GGA-PBEsol run on monoclinic Li2ScAg2 (110) (C2/m, No. 12), 10.4 Å thick layer finished: work function Φ = 2.78 eV
WC run on monoclinic TaNb2P3 (010) (Cc, No. 9), 21.1 Å thick layer finished: work function Φ = 3.88 eV
r²SCAN run on hexagonal ThRhAl (10-10) (P-62m, No. 189), 6.1 Å thick layer finished: work function Φ = 2.77 eV
GGA-PBE run on FeNiB2 (Amm2), (010) surface, 4.4 Å film finished: work function Φ = 4.69 eV
GGA-PBEsol run on hexagonal CoAg (11-20) (P-6m2, No. 187), 8.0 Å thick layer finished: work function Φ = 4.29 eV
LDA run on trigonal Ge3SSeTe (P3m1, No. 156), nanosheet, 1-layer-thick film (remark: doubtful) finished: work function Φ = 5.68 eV
GGA-PBEsol run on ZrTe5, sheet (remark: doubtful) finished: work function Φ = 4.47 eV
r²SCAN run on hexagonal LuLa (11-20) (P-6m2, No. 187), 10.6 Å thick layer finished: work function Φ = 2.80 eV
GGA-PBE run on tetragonal Ru2PtNi (110) (P4mm, No. 99), 9.5 Å thick layer finished: work function Φ = 5.03 eV
LDA run on orthorhombic PdSn (010) (Pnma, No. 62), 7.9 Å thick layer finished: work function Φ = 4.59 eV
GGA-PBEsol run on TiS2, neutral Ti vacancy in a sheet, 48-atom cell finished: work function Φ = 6.31 eV
LDA run on Ru2Pt (Immm), (001) surface, 16.5 Å film finished: work function Φ = 4.41 eV
GGA-PBE run on monoclinic Sc3In2N5 (100) (C2/m, No. 12), 9.2 Å thick layer finished: work function Φ = 5.07 eV
GGA-PBEsol run on hexagonal RuPt (11-20) (P-6m2, No. 187), 8.2 Å thick layer finished: work function Φ = 5.07 eV
r²SCAN run on hexagonal Co6MoSi6 (10-11) (P6/mmm, No. 191), 3.7 Å thick layer finished: work function Φ = 4.83 eV
GGA-PBEsol run on CaV2As2 (P-3m1), (11-20) surface, 5.9 Å film finished: work function Φ = 3.69 eV